r²SCAN predicts that Ti5Cu (space group P-62m) has a minimum Ti–Ti interatomic distance of 2.70 Å and a nearest-neighbour bond length d(Ti–Cu) of 2.79 Å.